Q: What does PBE0-D3(BJ) give for the gas-phase reaction Al(iPr-amd)3 + H2O → Al(OH)(iPr-amd)2 + HiPr-amd (iPr-amd: N,N'-diisopropylacetamidinato) (remark: not checked against measurements; the barrier from the reactants' complex may be much higher)?
A: The activation enthalpy at 298 K (one step, from separated reactants) is 46.2 kJ/mol and the activation entropy at 298 K and 1 bar (one step, from separated reactants) is -159 J/(mol K).

Task: estimate the r2SCAN-D4//PBE0-D3(BJ) result for the gas-phase reaction Ni(EtCp)2 + NH3 → Ni(EtCp)(NH2) + EtCpH (remark: not checked against measurements; the saddle lies below the separated products; the barrier from the reactants' complex may be much higher).
Answer: activation enthalpy at 298 K (one step, from separated reactants) 113.5 kJ/mol

Task: estimate the ωB97M(2)//PBE0-D3(BJ) result for the gas-phase reaction BiH3 → BiH + H2 (remark: not checked against measurements; the products need a change of spin).
Answer: activation enthalpy at 298 K (one step) 105.9 kJ/mol

Q: What does rev-vdW-DF2//PBE0-D3(BJ) give for the gas-phase reaction Rh(CH2CHCH2)3 → Rh(CH2CHCH2) + CH2CHCH2CH2CHCH2 (remark: the same calculation in ωB97M-V missed its lab check on main-group barriers; the saddle lies below the separated products)?
A: The activation enthalpy at 298 K (one step) is 110.4 kJ/mol.

Task: estimate the PBE0-D3(BJ) result for the gas-phase reaction Zr(NHtBu)4 → Zr(NH2)(NHtBu)3 + Me2C=CH2 (remark: not checked against measurements).
Answer: activation enthalpy at 298 K (one step) 267.1 kJ/mol and activation entropy at 298 K and 1 bar (one step) 1 J/(mol K)

Q: What does r2SCAN-D4//PBE0-D3(BJ) give for the gas-phase reaction AlH3 + H2O → AlH2(OH) + H2 (remark: not checked against measurements; the reactants first form a complex; the barrier from the reactants' complex may be much higher)?
A: The activation enthalpy at 298 K (one step, from separated reactants) is -45.4 kJ/mol.

Q: What does ωB97M(2)//PBE0-D3(BJ) give for the gas-phase reaction Ga(OtBu)3 → Ga(OH)(OtBu)2 + Me2C=CH2 (remark: not checked against measurements)?
A: The activation enthalpy at 298 K (one step) is 244.7 kJ/mol.

Q: What does ωB97M-V//PBE0-D3(BJ) give for the gas-phase reaction Zn(OiPr)2 → Zn(OH)(OiPr) + propene (remark: not checked against measurements)?
A: The activation enthalpy at 298 K (one step) is 252.3 kJ/mol, the Gibbs energy of activation at 298 K and 1 bar (one step) is 248 kJ/mol, the Gibbs energy of activation at 500 K and 1 bar (one step) is 245 kJ/mol and the Gibbs energy of activation at 700 K and 1 bar (one step) is 242 kJ/mol.

Q: What does r2SCAN-D4//ωB97X-D3(BJ) give for the gas-phase abstraction SiH2I2 + CH3 → SiHI2 + CH4 (remark: the same calculation in ωB97M-V missed its lab check on activation energies)?
A: The activation enthalpy at 298 K (from separated reactants, doublet path) is 5.4 kJ/mol.

Q: What does ωB97M-V//ωB97X-D3(BJ) give for the gas-phase formation of WCl₅I and SiH₂ClI from WCl₆ and SiH₂I₂ via ligand exchange (remark: not checked against measurements)?
A: The activation enthalpy at 298 K (from separated reactants, singlet path) is 134.5 kJ/mol.

Task: estimate the ωB97M(2)//ωB97M-V result for the gas-phase reaction Nb(NtBu)(NEt2)3 + SiH4 → Nb(NtBu)H(NEt2)2 + SiH3(NEt2) (remark: not checked against measurements; the saddle lies below the separated products; a lower saddle may have been missed).
Answer: activation enthalpy at 298 K (one step, from separated reactants) 48.8 kJ/mol

Task: estimate the ωB97M-V//ωB97X-D3(BJ) result for the gas-phase reaction Ru(EtCp)(dmpd) + Si(NH2)4 → Ru(NHSi(NH2)3)(EtCp) + Hdmpd (second reactant: a molecular model of an amino group; surface modeled: silicon nitride; Hdmpd: 2,4-dimethyl-1,3-pentadiene, dmpd: 2,4-dimethylpentadienyl) (remark: not checked against measurements; the saddle lies below the separated products).
Answer: activation enthalpy at 298 K (from separated reactants, singlet path) 107.0 kJ/mol

Task: estimate the CCSD(T)//PBE0-D3(BJ) result for the gas-phase reaction Lu(OEt)3 → LuH(OEt)2 + MeCHO (remark: not checked against measurements; the saddle lies below the separated products).
Answer: activation enthalpy at 298 K (one step) 131.9 kJ/mol

Q: What does ωB97M-V//ωB97X-D3(BJ) give for the gas-phase abstraction Ru(PhEt)(chd) + OH → Ru(cyclo[CH2CHCHCHCHCH])(PhEt) + H2O (PhEt: ethylbenzene, chd: 1,3-cyclohexadiene) (remark: this method missed its lab check on activation energies; part of the path wasn't followed, so the barrier may be higher)?
A: The activation enthalpy at 298 K (from separated reactants, doublet path) is -57.9 kJ/mol.

Task: estimate the r2SCAN-D4//PBE0-D3(BJ) result for the gas-phase reaction SiH3(NMe2) + HF → SiH3F + HNMe2 (remark: not checked against measurements; the barrier from the reactants' complex may be much higher).
Answer: activation enthalpy at 298 K (one step, from separated reactants) -7.4 kJ/mol

Q: What does r2SCAN-D4//PBE0-D3(BJ) give for the gas-phase reaction CH2NH → HCN + H2 (remark: the same calculation in ωB97M-V missed its lab check on main-group barriers)?
A: The activation enthalpy at 298 K (one step) is 383.1 kJ/mol.

Q: What does PBE0-D3(BJ) give for the gas-phase reaction Mo((CH3)3CN)2(N(CH3)2)2 → MoH((CH3)3CN)2(N(CH3)2) + CH3NCH2 (remark: the same calculation in ωB97M-V missed its lab check on main-group barriers)?
A: The activation enthalpy at 298 K (one step) is 202.4 kJ/mol and the activation entropy at 298 K and 1 bar (one step) is -14 J/(mol K).

Task: estimate the r2SCAN-D4//ωB97X-D3(BJ) result for the gas-phase protolysis Rh(acac)3 + HCl → Rh(acac)2Cl + Hacac (Hacac: acetylacetone (enol), acac: acetylacetonate) (remark: the same calculation in ωB97M-V missed its lab check on activation energies; the saddle lies below the separated products).
Answer: activation enthalpy at 298 K (from separated reactants, singlet path) 87.0 kJ/mol

Q: What does CCSD(T)//PBE0-D3(BJ) give for the gas-phase reaction SnH3(NEt2) → SnH3(NHEt) + C2H4 (remark: not checked against measurements)?
A: The activation enthalpy at 298 K (one step) is 258.6 kJ/mol.

Task: estimate the ωB97M-V//PBE0-D3(BJ) in PySCF result for the gas-phase reaction Ti(OMe)3(OiPr) → Ti(OH)(OMe)3 + propene (remark: not checked against measurements).
Answer: activation enthalpy at 298 K (one step) 245.9 kJ/mol

Q: What does r2SCAN-D4//PBE0-D3(BJ) give for the gas-phase reaction Nb(NtBu)(NEt2)3 → Nb(NtBu)(NHEt)(NEt2)2 + C2H4 (remark: not checked against measurements)?
A: The activation enthalpy at 298 K (one step) is 258.0 kJ/mol.

Q: What does PBE0-D3(BJ)//ωB97X-D3(BJ) give for the abstraction reaction ScBr₃ + H → ScBr₂ + HBr in the gas phase (remark: the same calculation in ωB97M-V missed its lab check on activation energies; the saddle lies below the separated products)?
A: The activation enthalpy at 298 K (from separated reactants, doublet path) is 7.6 kJ/mol.

Q: What does ωB97M-V//PBE0-D3(BJ) give for the gas-phase reaction GaH2(nPr) → GaH3 + propene (remark: this method missed its lab check)?
A: The activation enthalpy at 298 K (one step) is 124.0 kJ/mol, the Gibbs energy of activation at 298 K and 1 bar (one step) is 129 kJ/mol, the Gibbs energy of activation at 500 K and 1 bar (one step) is 132 kJ/mol and the Gibbs energy of activation at 700 K and 1 bar (one step) is 135 kJ/mol.

Q: What does r2SCAN-D4//ωB97X-D3(BJ) give for the gas-phase ligand exchange Mo(CH2CHCH2)Cp(CO)2 + Si2H6 → MoHCp(CO)2 + CH2CHCH2SiH2SiH3 (remark: not checked against measurements)?
A: The activation enthalpy at 298 K (from separated reactants, singlet path) is 156.3 kJ/mol.